diamond cubic silicon, (Bi_Si–V_Si) defect complex, +1 charge state, spin-1, near-Cs symmetry by DD-PBE0 on HSE06 geometries (remark: the ground state is unsure) → total bismuth spin population 0.05 electrons, total silicon spin population 1.95 electrons